Calculated properties

extra O atom at an interstitial site near the amorphous Al$_{2}$O$_{3}$/amorphous In$_{3}$GaZn$_{2}$O$_{8}$ interface, distance to interface 1 = 1.3 Å, in a-Al$_{2}$O$_{3}$, CN(O) = 2 at q = +2, CN(Al) = 3 at q = -2 by HISS (remark: one site in one model; a metastable level in HSE06; includes a wider rearrangement of the stack; the defect moves or rebonds away from this site; not converged with the cell's size; its depth differs with its charge; the same calculation in HSE06 missed its lab check) → Fermi level above the amorphous In$_{3}$GaZn$_{2}$O$_{8}$ VBM at which charge states 0 and -1 have equal formation energy 2.91 eV